We ran PBEsol on a chlorine-for-phosphorus substitution (ClP) in LaRhP (space group No. 109) (1 in 10) and found that its density of states within about 0.4 eV of the Fermi level is 0.549 states/eV per atom.

When a neutral zinc interstitial (Zn_i) in Cu2ZnSnS4 (space group No. 112) (32-atom cell, from the pure elements) is calculated with LDA (remark: doubtful: it includes the strain energy of another functional's geometry), the defect formation energy is 1.09 eV.

When the (0001) surface of BiF3 (space group P-3c1) (7.2 Å film) is calculated with r²SCAN+SOC, the ionization energy is 8.64 eV.

When Ca6Mg5Al (space group No. 71) is calculated with HSE06, the density of states within about 0.4 eV of the Fermi level is 0.596 states/eV per atom.

When a neutral niobium-site vacancy (VNb) (next to 3 Nb, 1 Se and 5 Te) in Nb4GaTe6Se2 (space group No. 44) (26-atom cell) is calculated with r2SCAN, the density of states within about 0.4 eV of the Fermi level is 0.575 states/eV per atom.

We ran GFN1-xTB (tight binding) on a bismuth-for-sulfur substitution (BiS) (site 7 of 8) in NbW3S8 (space group No. 6) (1 in 32) and found that its density of states within about 0.4 eV of the Fermi level is 0.395 states/eV per atom.

We ran r2SCAN on a (100)-oriented film of BaGaAlTe4 (about 8 Å thick (on the ordered crystal's own axes), with S for the outermost Te) and found that its ionization energy is 5.72 eV.

When SrNiTeO6 (space group No. 149) is calculated with PBEsol, the lowest optical phonon at the zone centre (negative if imaginary) is 122.9 cm⁻¹.

We ran r2SCAN on the (010) surface of Cd4S3Te (space group Cm) (4.2 Å film) and found that its electron affinity is 3.46 eV.

We ran PBEsol on ScPt2Zn (space group I-4m2) (remark: without LO-TO splitting) and found that its top optical phonon is 254 cm-1.

When an isolated sheet of NiCO5 (space group No. 1) (1 layer) is calculated with LDA+U (remark: doubtful: the run may have ended in a false, metastable or unconverged electronic or spin state), the mean electron mass is 1.85 m_e.

When a neutral gallium-site vacancy (VGa) (next to 1 N) in Ga6NP5 (space group No. 21) (24-atom cell) is calculated with HSE06, the computed widest gap near the Fermi level is 0.938 eV and the computed gap between filled and empty levels is 0.000 eV.

When Hg2Zn3Cd5S4Se6 (space group No. 8) is calculated with r2SCAN, the volume is 25.7 Å³/atom.

We ran HSE06 on MoWRu5Cu (space group No. 38) and found that its volume is 13.6 Å³/atom.

We ran HSE06+D3 on Si4SOSe6 (space group No. 8) (remark: doubtful: the cell and its end members may not have kept one structure) and found that its energy of mixing from Si2SSe3 and Si2OSe3 in the C2/m structure is -3.867 meV/atom.

We ran PBEsol on Pt4NiAu (space group No. 123) and found that its density of states within about 0.2 eV of the Fermi level is 1.267 states/eV per atom, its shear modulus (Hill average) is 67.77 GPa, its Young's modulus (Hill average) is 186.6 GPa, its elastic constant C11 is 384.3 GPa, its elastic constant C12 is 174.6 GPa and its elastic constant C13 is 216.8 GPa.

When the (001) facet of VPd2NiGe2 (space group No. 115) (13.3 Å film) is calculated with r2SCAN (remark: doubtful), the work function is 4.65 eV.

When the (11-20) facet of InAl4As4Sb (space group No. 160) (6.2 Å film) is calculated with LDA, the ionization energy is 5.23 eV.

When SnPtS2Se2 (space group No. 8) is calculated with r²SCAN+D3(BJ)-ATM+SOC, the hole mass (harmonic mean over directions) is 0.493 m_e.

We ran PBEsol on a scandium-for-strontium substitution (ScSr) in tetragonal SrMoO4 (1 in 4) and found that its substitution energy is 1.30 eV.

When Bi2In2Te3S3 (space group No. 6) is calculated with rev-vdW-DF2, the volume is 28.9 Å³/atom.

We ran r²SCAN0 on Ga3Al3PSb5 (space group No. 25) and found that its computed widest gap near the Fermi level is 1.796 eV and its computed gap between filled and empty levels is 1.796 eV.

We ran HISS on a neutral titanium-site vacancy (VTi) in O3-NaTiS2 (28-atom cell) and found that its density of states within about 0.4 eV of the Fermi level is 0.268 states/eV per atom.

When Sc3RuCo2Sn3 (space group P-62m) is calculated with PET-OMat-S (machine-learned potential), the elastic constant C44 is 74.44 GPa, the Poisson's ratio (Hill average) is 0.288, the longitudinal speed of sound in a polycrystal is 5.103 km/s, the transverse speed of sound in a polycrystal is 2.782 km/s and the elastic Debye temperature is 351.9 K.